DFT results

RPBE ΔSCF on r2SCAN+rVV10 geometries run on RuAl(110) (clean surface), surface Ru atom (bonded to 6 Al and 4 Ru, and to Br of the adsorbate; 0.1 Å above the adsorbate-free surface's top heavy atom; one of 4 alike) beside reacted Br2 (split into 2 × Br (on Ru)), coverage = 1.00/nm2 (remark: its lab check passed, but had no case like this; other products may be lower) finished: Ru 3d5/2 core-level shift with respect to the substrate line = 0.06 eV